formula  space group  theory  enthalpy of mixing ΔH_mix from the P4/mmm end members KTiF2Cl2 and KTiF2Br2 [meV/atom]  Poisson's ratio (Hill)  polycrystalline longitudinal elastic wave velocity vl [km s⁻¹]  transverse acoustic velocity vT in polycrystalline form [km s⁻¹]  Debye temperature ΘD from the average sound velocity [K]
K2Ti2F4BrCl3  I4mm  DFT-PBEsol  1.859  0.288  5.362  2.925  351.5